First-principles data

the reaction Ni(Cp)* → Ni* + (Cp)* on Al/Ni-terminated NiAl(110) precovered with 2.1 I per nm² (slab cell with a surface area of 0.94 nm²) was studied in r2SCAN+rVV10//rev-vdW-DF2 (remark: this method puts whole depositions too far uphill), where its surface reaction energy ΔE, each adsorbate in its own cell equals 1.09 eV. Within r2SCAN + Landauer transport, the CsCl-type RuAl Σ3 (112)[1$\bar{1}$0] symmetric tilt boundary with Co replacing Al (GB solute coverage = 2.29 atoms nm⁻²) (remark: this method missed its lab check on pure metals' clean boundaries; what a magnetic solute adds depends strongly on the functional; the functionals differ on the solute's moment; may not be converged) is found to have a segregation-induced change in GB specific resistance of 0.275 fΩ m², a RA of 0.930 fΩ m², a mean reflection coefficient for electrons of 56.0 % and a conductance per area from the Landauer formula of 0.6020 ×10¹⁵ S/m². The reaction Si-H* + PCl3 → Si-PCl2* + HCl on Si(110) slab with one H adsorbed on each Si atom of the top layer (supercell area 1.25 nm², p$_{gas}$ = 10 Pa) was studied in transition-state theory on HSE06-D3(BJ)//r2SCAN+rVV10 (remark: r2SCAN+rVV10 missed its lab check on sticking probabilities; with estimated vibrations), where its log10 of the forward rate constant from the adsorbed state (s⁻¹) at 250 °C equals -7.5. Within vdW-DF2, Ni(PF$_3$)$_4$ on an otherwise clean Cu(111) surface (coverage 1.14 per nm², reacted: split into NiP3F9 (on Cu) and PF3 (on Cu), 1 Ni-P bond opened) (remark: the same calculation in r2SCAN+rVV10 missed its lab check; other products may be lower) is found to have a ΔE$_{ads}$, reactive, from the gas phase (exothermic < 0) of -0.67 eV.